We ran PET-OMat-S (machine-learned potential) on ordered TaW<sub>0.5</sub>Mo<sub>0.5</sub> in Fm-3m, No. 225 and found that its mean atomic volume is 17.0 Å³/atom.

We ran SG4 on ordered Mg<sub>0.2</sub>Cd<sub>0.8</sub>Te in R3m, No. 160 (+0.75% uniaxial strain along [1-100]) and found that its mean atomic volume is 34.1 Å³/atom.

When SnWS<sub>3</sub>Se in P3m1, No. 156 is calculated with rev-vdW-DF2, the mean atomic volume is 21.4 Å³/atom.

We ran r2SCAN on the magnesium yttrium platinum silicide MgYPt<sub>2</sub>Si<sub>2</sub> in P-3m1, No. 164 and found that its mean atomic volume is 17.5 Å³/atom.

We ran LDA on SnSb<sub>2</sub>S<sub>2</sub>Te<sub>2</sub> in R3m, No. 160 (+1.6% uniaxial strain along [1-100]) and found that its mean atomic volume is 26.7 Å³/atom.

We ran PET-OMAD-S (machine-learned potential) on ordered In<sub>0.75</sub>Al<sub>0.25</sub>Sb<sub>0.25</sub>P<sub>0.75</sub> in Pmm2, No. 25 and found that its mean atomic volume is 26.1 Å³/atom.

When the lithium cadmium indium sulfide LiCd<sub>2</sub>InS<sub>4</sub> in I-42m, No. 121 is calculated with SevenNet-0 (machine-learned potential), the mean atomic volume is 24.8 Å³/atom.

When AgNCO in Cmcm, No. 63 is calculated with rVV10, the mean atomic volume is 15.1 Å³/atom.

When ordered Rb<sub>0.5</sub>K<sub>1.5</sub>N<sub>2</sub>F in Cm, No. 8 (at 15 GPa) is calculated with PBEsol, the mean atomic volume is 13.8 Å³/atom.

When Hf4Si3Ge in Pm is calculated with r2SCAN, the mean atomic volume is 17.2 Å³/atom.

When intermetallic Ti<sub>4</sub>Fe in I4/m, No. 87 (at 3 GPa) is calculated with r2SCAN-L, the mean atomic volume is 15.0 Å³/atom.

When CdHg4SSeTe3 in Cm is calculated with Stillinger-Weber (force field), the mean atomic volume is 30.6 Å³/atom.